First-principles data

HSE06 on r2SCAN geometries gives an O atom (bonded to 3 In and 1 Ga at 1.94 to 2.34 Å) in melt-quenched amorphous InGaZnO$_4$ (quench rate 3 K/ps) (undefected host, quenched structure no. 4) (remark: such values missed their lab check; a learned potential made the glass) an oxygen-17 quadrupolar coupling C_Q of 2.61 MHz.